{"compound": "wet-etch step in which aqueous OH⁻ breaks the Ge-Si bond of the SiGe cluster model Ge(GeH3)2(OH)-SiH3", "system": "3 further explicit waters, etchant at 1 mol/L, associative path", "method": "r2SCAN-D4/SMD//B3LYP-D4", "remark": "this method missed its lab check", "Gibbs free energy change from the separated reactants to the product complex at 25 °C [kJ mol⁻¹]": 3.8}